DFT results

Crystal; Case; Theory; ⁷³Ge quadrupolar coupling constant [MHz]; net spin within the atom's Voronoi cell [electrons]
tetragonal germanium dioxide; Cu on the Ge site (CuGe), charge -2, spin 1/2, about C2h symmetry, nucleus: Ge with 6 O at 1.80 to 1.93 Å, 2.83 Å from the atom with the most spin, mean of 2 alike; PBEsol on HSE06 geometries; -26.1; 0.000